ZrO2, (101) film, around 15 angstroms thick, outermost oxygen swapped out for selenium / r²SCAN+D3(BJ) / valence band maximum below the vacuum level: 6.26 eV